Calculated properties

Task: estimate the HSE12 result for the orthorhombic BaSO₄ (001) surface (Pnma) (10.7 Å film).
Answer: computed min. direct gap 7.273 eV

Task: estimate the r²SCANh result for Tl at the Hg position (Tl_{Hg}) in trigonal Mg₃HgZn₂Te₆ (P3m1) (1 in 4).
Answer: computed HOMO-LUMO gap 0.000 eV

Task: estimate the DFT (r2SCAN) result for the tetragonal Cs₄TeHI (100) surface (I4mm) (11.3 Å film).
Answer: surface energy γ 0.17 J m-2

Q: What does HISS give for As at the Sb position (As_{Sb}) in hexagonal ZrPd₂Sb (P6₃/mmc) (1 in 8)?
A: The D(E) averaged from about 0.4 eV below to about 0.4 eV above EF is 0.407 states/eV per atom.

Task: estimate the rev-vdW-DF2 result for Au at the Pt position (Au_{Pt}) (next to 6 Al and 3 Zr) in hexagonal ZrPtAl (P6̄2c) (1 in 12).
Answer: D(E) averaged from about 0.4 eV below to about 0.4 eV above EF 0.456 states/eV per atom

Q: What does PBEsol+DMFT give for the rhombohedral Ir₃RhCo₄ (112̄0) surface (R3m) (5.3 Å film)?
A: The largest local d moment surviving at long times in the paramagnet is 1.368 μB, the largest instantaneous d-electron local moment is 1.804 μB and the ratio of the quasiparticle effective mass to the band mass is 2.673.

Task: estimate the hybrid DFT (HSE06) result for a thin film exposing the (101̄0) face of MgZrAl (about 14 Å thick (on the ordered crystal's own axes), with Ga for the outermost Al).
Answer: computed VBM–CBM gap 0.00 eV

Task: estimate the DFT (r2SCAN) result for In at the Si position (In_{Si}) in tetragonal HfNi₂Si₂ (I4/mmm) (1 in 10).
Answer: unit-cell edge length a 3.766 Å, cell length c 9.724 Å, average nearest-neighbor distance at the 5-coordinate dopant site 2.462 Å and volume change per atom 3.385 %

Q: What does DFT (r2SCAN) give for the monoclinic IrInO₄ (001) surface (P2₁/c) (13.1 Å film)?
A: The work function Φ is 5.79 eV.

Task: estimate the N12 result for hexagonal YRh₂Sn (P6₃/mmc).
Answer: D(E) averaged from about 0.2 eV below to about 0.2 eV above EF 0.746 states/eV per atom

Task: estimate the PET-OMat-S (machine-learned potential) result for cubic NiCuZnAl (F4̄3m) (remark: without LO-TO splitting).
Answer: highest Γ-point phonon frequency 284 cm⁻¹

Task: estimate the hybrid DFT (HSE06) result for a neutral interstitial N atom (Nᵢ) in trigonal VMnGaC (P3̄m1) (32-atom cell).
Answer: D(E) averaged from about 0.4 eV below to about 0.4 eV above EF 0.333 states/eV per atom, electron spin polarization in an energy window around EF 9.15 % and highest spin moment of any atom 2.971 μB

Task: estimate the DFT (r2SCAN) result for trigonal Sn₄Cd₃HgS₈ (P3̄m1).
Answer: ρ_calc 5.105 g/cc, ⟨dNN⟩ 2.846 Å, unit-cell edge length a 7.291 Å, cell length c 8.967 Å, average bond length from Hg to its 12 closest atoms 3.652 Å and average bond length from Cd to its 12 closest atoms 3.652 Å

Task: estimate the SCAN+rVV10 result for the (11-20) surface of Pb3CdS2Se2 (R-3m) (10.4 Å film) (remark: doubtful: it includes the strain energy of another functional's geometry).
Answer: surface energy γ 0.49 J m-2

Q: What does DFT (PBEsol) give for Ti3Au4 (I4/mmm)?
A: The magnetic moment per atom is 0.04 Bohr magnetons per atom.

Q: What does DFT (PBEsol) give for hexagonal NaAuC₂ (P6̄m2)?
A: The average volume per atom is 21.6 Å^3/atom.